Calculated properties

CH3CH2OH adsorbed on the Cu (111) facet / detailed balance with unit sticking on rev-vdW-DF2 (remark: this method missed its lab check on binding energies) / log10 k_des(200 °C) in s⁻¹: 11.3 / log10 k_des(300 °C) in s⁻¹: 12.0 / log10 k_des(400 °C) in s⁻¹: 12.5
[MoO2(C4H5O6)(OH)(H2O)] in aqueous solution, octahedral, singlet, ligand bound by 1 alcohol OH and 1 carboxyl O, protonated at alcohol O, carboxyl O and coordinated alcohol O; ligand, in any protonation state: L-tartrate / B3LYP-D4/C-PCM with 12 explicit outer waters / avg. d(Mo–O_carboxyl): 2.043 angstrom / mean bond length from Mo to the ligand's alcohol OH: 2.245 Å / mean Mo=O distance: 1.703 angstrom / d_avg(Mo–OH): 1.905 angstrom / mean Mo–O(H2O) bond length: 2.369 angstrom / number of H-bonds donated to outer-shell waters: 4
splitting of adsorbed MoOI3 into adsorbed MoI3 and one oxygen adatom on the silicon-terminated (10-11) plane of hexagonal MoSi2 / harmonic transition-state theory on optB88-vdW//rev-vdW-DF2 (remark: the same calculation in rev-vdW-DF2 missed its lab check on barriers; the surface itself rearranges; the saddle has no imaginary mode on a rigid slab) / decadic logarithm of the forward rate coefficient in s⁻¹ at 200 °C: 4.9 / decadic logarithm of the forward rate coefficient in s⁻¹ at 300 °C: 6.3 / decadic logarithm of the forward rate coefficient in s⁻¹ at 400 °C: 7.2 / log10 of the reverse reaction rate per site in s⁻¹ at unit coverages and 300 °C: 5.4
amorphous In-Ga-Zn oxide (In:Ga:Zn = 4:2:3), O atom (bonded to 2 In and 1 Ga; 2.54 Å from the defect) at an O vacancy holding one H (charge -1; as H on metal; the missing O was bonded to 1 In, 1 Ga and 1 Zn; nearest metals Ga at 1.4 Å, In at 1.8 Å, Zn at 2.2 Å, In at 3.2 Å and Zn at 3.3 Å) / HSE06 on r2SCAN geometries (remark: such values missed their lab check; a learned potential made the glass; it may ionize in a larger cell; metals trap two of the electrons, and in HSE06 such forms are almost never as stable as charge +1) / ¹⁷O quadrupole coupling constant (C_Q): 6.13 MHz
the gas-phase reaction BH2(iBu) → BH + isobutane / ωB97M(2)//PBE0-D3(BJ) (remark: not checked against measurements) / one-step enthalpy of the transition state relative to the reactants at 298 K: 395.4 kJ/mol
gaseous SrI2, name: strontium diiodide / ωB97M-V//ωB97X-D3(BJ) (remark: not checked against measurements) / vertical ionization energy: 9.07 eV / adiabatic ionization potential with rearrangement of the cation: 8.20 eV / adiabatic electron affinity: 1.17 eV
aqueous species Co(C2F3O2)(H2O)5⁺, octahedral, quartet, ligand bound by 1 carboxyl O; ligand, in any protonation state: trifluoroacetate / B3LYP-D4/C-PCM with no outer waters / d(Co–O_carboxyl): 2.092 angstrom / shortest bond distance between cobalt and an aqua ligand: 2.118 angstrom / largest Co–Ow bond distance: 2.133 angstrom
In-Ga-O in the amorphous phase (In:Ga at. ratio 1:1), O atom (bonded to 2 In and 2 Ga; 3.94 Å from the defect) at interstitial H (charge -1; as a hydroxyl; nearest metals In at 2.4 Å, Ga at 2.5 Å, In at 2.5 Å, In at 2.7 Å and Ga at 3.0 Å) / DFT (r2SCAN) (remark: such values missed their lab check; a learned potential made the glass; metals trap two of the electrons, and in HSE06 such forms are almost never as stable as charge +1; includes a lasting rearrangement of the glass; the sign means little, as η is near 1) / ¹⁷O quadrupole coupling constant (C_Q): 1.87 MHz / quadrupole asymmetry parameter η: 0.95
(101)-oriented α-cristobalite SiO2 with a single-silanol surface concentration of 4.9 × 10¹⁴ cm⁻², surface O atom (bonded to H and Si, and to Al of the adsorbate; level with the adsorbate-free surface's top heavy atom) beside intact adsorbed AlHMe2, adsorption density 0.61 nm⁻² / PBEsol ΔSCF on r2SCAN+rVV10 geometries (remark: its lab check passed, but had no case like this) / O 1s BE (vs. E_vac of the adsorbate-free surface, one-point calibration to experiment): 539.79 eV / O 1s chemical shift referenced to the substrate's own O 1s line: 1.85 eV
gaseous CF3, name: trifluoromethyl radical / binary-encounter-Bethe (BEB) theory on Hartree-Fock orbitals with an ωB97M-V threshold / maximum total electron-impact ionization cross section: 4.34 Å²
amorphous In-Zn oxide (In:Zn = 1:1), O atom (of a hydroxyl; neighbours Zn at 2.04 Å (which has 4 O), Zn at 2.12 Å (4 O), Zn at 2.21 Å (5 O); H at 0.972 Å; 0.97 Å from the defect) at interstitial H (charge -1; as a hydroxyl; nearest metals Zn at 2.4 Å, Zn at 2.6 Å, Zn at 2.7 Å, Zn at 2.7 Å and Zn at 2.9 Å) / LAK on r2SCAN geometries (remark: such values missed their lab check; a learned potential made the glass; it may ionize in a larger cell; metals trap two of the electrons, and in HSE06 such forms are almost never as stable as charge +1; includes a lasting rearrangement of the glass) / ¹⁷O quadrupole coupling constant (C_Q): -6.17 MHz / quadrupole asymmetry parameter η: 0.71
InGaZnO4 (amorphous, low density, 4.75 g/cm³), In atom (bonded to 4 O and 1 H; to 5 O without the defect; 1.97 Å from the defect) at an O vacancy holding one H (charge +1; as H on metal; the missing O was bonded to 2 In and 1 Ga; nearest metals Ga at 1.7 Å, In at 2.0 Å, In at 2.4 Å, Ga at 3.3 Å and Zn at 3.8 Å) / DFT (r2SCAN) (remark: such values missed their lab check, which had only other elements; a learned potential made the glass) / ¹¹⁵In NMR quadrupolar coupling parameter C_Q: -94 MHz / quadrupole asymmetry parameter η: 0.67
AlH3Cl(ads) → AlH2Cl(ads) + H(ads) on the Mo(110) surface / harmonic transition-state theory on rev-vdW-DF2 (remark: this method missed its lab check on barriers; the program warned about an electronic state; the barrier may be too low, as DFT didn't follow the whole path) / log10 of the reverse reaction rate per site in s⁻¹ at unit coverages and 300 °C: 4.5
gaseous InMe2(OPh), name: dimethyl(phenoxo)indium / binary-encounter-Bethe (BEB) theory on Hartree-Fock orbitals with an ωB97M-V threshold (remark: not checked against measurements) / ⟨σ_ion v⟩ for Maxwellian electrons at kT_e = 2 eV: 1e-15 m³/s / ⟨σ_ion v⟩ for Maxwellian electrons at kT_e = 3 eV: 6.3e-15 m³/s / ⟨σ_ion v⟩ for Maxwellian electrons at kT_e = 5 eV: 3.5e-14 m³/s / ⟨σ_ion v⟩ for Maxwellian electrons at kT_e = 10 eV: 1.7e-13 m³/s
Sr-doped tetragonal (P42/nmc) HfO2 with Sr on 6.25% of cation sites and compensating vacancies on 3.12% of O sites, in-plane lattice fixed to the polar phase's (001) plane at 0% biaxial strain, most stable orientation of this phase, one Hf30Sr2O62 special quasirandom structure / DFT (LDA) (remark: the same calculation in r2SCAN+rVV10 missed its lab check; the tetragonal cell is distorted, and is tetragonal only on average) / mean strain-clamped static permittivity, electronic plus ionic: 26.7 / clamped out-of-plane static dielectric constant with the c axis lying in the film plane: 27.9 / lowest eigenvalue of the clamped static dielectric tensor: 23.2 / intermediate principal static dielectric constant at constant strain: 27.7 / largest principal low-frequency dielectric constant, clamped (fixed strain): 29.1
amorphous ZrO2 on amorphous Al2O3, Zr atom (bonded to 7 O at 2.02 to 2.28 Å; 3.0 Å from the defect's centre; 3.2 Å into the amorphous ZrO2 from the interface) at an O vacancy (charge +2; 1.7 Å into the amorphous ZrO2 from the interface) in a stack / HSE06 ΔSCF (remark: atoms' shifts narrowly missed their lab check; one small model of the interface; includes a wider rearrangement of the stack) / core-level shift (CLS) of Zr 3d from its mean binding energy inside the pristine (defect-free) amorphous ZrO2: 0.54 eV